alpha-Si3N4, substitutional P on the N site (P_N), on the 6c site with 3 Si neighbours at a mean 1.73 Å
functional: r²SCAN with HSE06 band edges
remark: the host's gap may be too narrow
E(1+/2+) - E_VBM: 0.46 eV
E_CBM - E(1+/2+): 5.67 eV
E(0/1+) - E_VBM: 1.15 eV
E_CBM - E(0/1+): 4.99 eV
E(2-/0) - E_VBM: 5.10 eV
E_CBM - E(2-/0): 1.03 eV

Zr on Mo's site beside a vacancy of S in free-standing monolayer 2H-MoS2
functional: r²SCAN+rVV10 with spin–orbit coupling
remark: such values missed their lab check
E(2-/1-) - E_VBM: 1.66 eV
E_CBM - E(2-/1-): 0.07 eV
vacuum-aligned ε(-1/-2): -4.46 eV

baddeleyite-type HfO2, substitutional Au on the Hf site (Au_Hf), in its lowest form at each charge
functional: HSE06
remark: not checked against measurements
E(1+/2+) - E_VBM: 0.26 eV
pressure coefficient of the (+2/+1) transition level relative to the valence band maximum: -3 meV/GPa
pressure dependence of the (+2/+1) level depth below EC, d(EC − ET)/dP: 4 meV/GPa

baddeleyite (ZrO2), H–H defect pair (H_i–H_i), in its lowest form at each charge
functional: DD-r²SCAN
remark: the pair may not be bound; not checked against measurements
E(0/2+) - E_VBM: 3.89 eV
pressure coefficient of the (+2/0) transition level relative to the valence band maximum: 14 meV/GPa
pressure dependence of the (+2/0) level depth below EC, d(EC − ET)/dP: -13 meV/GPa

an adatom of Cl on free-standing monolayer SnS (puckered)
functional: HSE06
remark: one charge is never the lowest in HSE06 (negative U); such values missed their lab check
E(0/1+) - E_VBM: 0.97 eV
E_CBM - E(0/1+): 1.26 eV
vacuum-aligned ε(+1/0): -4.24 eV
E(1-/0) - E_VBM: 0.83 eV
E_CBM - E(1-/0): 1.40 eV
vacuum-aligned ε(0/-1): -4.38 eV

zinc-blende SiC, substitutional Ga on the C site (Ga_C)
functional: HSE06
remark: not checked against measurements
E(1+/2+) - E_VBM: 0.76 eV
E_CBM - E(1+/2+): 1.46 eV
E(0/1+) - E_VBM: 1.18 eV
E_CBM - E(0/1+): 1.05 eV
E(1-/0) - E_VBM: 1.65 eV
E_CBM - E(1-/0): 0.58 eV
lab value: SiC (3C, F-43m): defect level above the valence band = 343 meV (single crystal, for Ga, acceptor, cubic site, photoluminescence), defect level above the valence band = 0.34 eV (for Ga, acceptor)

wurtzite GaN [P63mc], Sn on Ga's site next to a vacancy of N, net spin 0 μB at charge +2 and 1 μB at charge +1
functional: DD-r²SCAN
E(1+/2+) - E_VBM: 2.72 eV
E_CBM - E(1+/2+): 0.98 eV

C [Fd-3m], Mg on C's site
functional: r²SCAN with HSE06 band edges
remark: an unsure finite-size correction; the host's gap may be too narrow
E(2-/1-) - E_VBM: 3.14 eV
E_CBM - E(2-/1-): 2.16 eV

free-standing 2H-MoSe2 monolayer with Mn at the Mo site
functional: HSE06
remark: such values missed their lab check
E(0/1+) - E_VBM: 0.55 eV
E_CBM - E(0/1+): 1.42 eV
vacuum-aligned ε(+1/0): -5.17 eV
E(1-/0) - E_VBM: 1.35 eV
E_CBM - E(1-/0): 0.63 eV
vacuum-aligned ε(0/-1): -4.38 eV

HfZrO4 [Pc], Si on Hf's site next to interstitial H, an ordered alloy, in its lowest form at each charge
functional: HSE06
remark: not checked against measurements
E(1-/1+) - E_VBM: 3.64 eV
pressure coefficient of the (+1/-1) transition level relative to the valence band maximum: 27 meV/GPa
pressure dependence of the (+1/-1) level depth below EC, d(EC − ET)/dP: -16 meV/GPa

Mn on W's site beside a vacancy of S in free-standing monolayer 2H-WS2
functional: r²SCAN+rVV10 with spin–orbit coupling
remark: such values missed their lab check
E(0/1+) - E_VBM: -0.23 eV
E_CBM - E(0/1+): 1.94 eV
vacuum-aligned ε(+1/0): -5.95 eV
E(1-/0) - E_VBM: 1.18 eV
E_CBM - E(1-/0): 0.53 eV
vacuum-aligned ε(0/-1): -4.54 eV

interstitial O in amorphous In-Ga-Zn oxide (In:Ga:Zn = 2:1:2), at a site where it rests at charge 0 as a peroxide ion, with O bonded to Zn at 1.99 Å, Zn at 2.05 Å, and O bonded to Ga at 2.10 Å, In at 2.24 Å, Zn at 2.25 Å
functional: r2SCAN
remark: a learned potential made the glass; not checked against measurements, and a related check on crystals missed; one site in one model
E(2-/0) - E_VBM: 0.55 eV

zinc-blende GaAs [F-43m], K on Ga's site
functional: G0W0 from r²SCAN + r²SCAN relaxation energies
remark: spin-orbit coupling matters here, and is left out; not converged with the cell's size; not checked against measurements
E(2-/1-) - E_VBM: 0.84 eV

diamond cubic Si [#227], substitutional Cr dopant (Cr_Si)
functional: r²SCAN with HSE06 band edges
remark: less sure for a partly filled d or f shell; a charge may not be stable; this method missed its lab check
E(1-/0) - E_VBM: 1.06 eV
E_CBM - E(1-/0): 0.08 eV

zinc-blende GeSi [F-43m], Pt on Ge's site
functional: G0W0 from r²SCAN + r²SCAN relaxation energies
remark: spin-orbit coupling matters here, and is left out; less sure for a partly filled d or f shell; a charge may not be stable; not converged with the cell's size; not checked against measurements
E(2-/1-) - E_VBM: 1.14 eV

Al7BN8 [#8], substitutional vanadium on the Al site, an ordered alloy, on the 4b site with 4 N neighbours at a mean 1.90 Å
functional: G0W0 from r²SCAN + r²SCAN relaxation energies
remark: less sure for a partly filled d or f shell; the host's gap may be too narrow; not converged with the cell's size; not checked against measurements
E(1+/2+) - E_VBM: 2.45 eV